Computed values

Q: What does r2SCAN meta-GGA give for Be8B2Cl5F17 [No. 25]?
A: The mass density is 1.81 g/cc and the cohesive energy per atom is 4.97 eV per atom.

Task: estimate the r2SCAN meta-GGA result for Ti5Fe4In2 [No. 65].
Answer: mass density 6.68 g/cc, ΔE vs. competing phases 55 meV per atom, cohesive energy per atom 4.44 eV per atom and density of states at the Fermi energy 0.66 per eV per atom